DFT results

Formula & Space group & System & Method & Remark & Result \\
\hline
Nb$_2$O$_5$ (niobium(V) oxide) & Cmmm & +2.4% strain along [100], no Poisson relaxation & r2SCAN meta-GGA & doubtful: it includes the strain energy of another functional's geometry & E$_{strained}$ − E$_{unstrained}$ 15.50 meV/atom \\
CsCl-type rubidium iodide & Pm-3m & under biaxial strain of -2% in the (001) plane & DFT (PBE) & - & E$_{strained}$ − E$_{unstrained}$ 3.446 meV/atom; ⟨σ$_∥$⟩ (tension positive) -0.642 GPa \\
Ba2ZrTiO6 & P4/mmm & +2.4% uniaxial strain along [100], other dimensions held & DFT-LDA & - & E$_{strained}$ − E$_{unstrained}$ 7.327 meV/atom; stress along the uniaxial loading direction (positive for tension) 7.493 GPa \\
CrTe$_2$ (chromium ditelluride) & - & ultrathin sheet, uniaxially strained in-plane by +4%, normal to a shortest lattice vector, remaining dimensions unchanged & CHGNet 0.3.0 (machine-learned potential) & - & E$_{strained}$ − E$_{unstrained}$ 2.531 meV/atom; σ$_{2D}$ (uniaxial, tensile positive) 0.488 N/m \\